DFT results

## VWS3Se in P3m1, at 4 GPa
HSE06+D3(BJ) results
magnetic moment: 0.2 μ_B/atom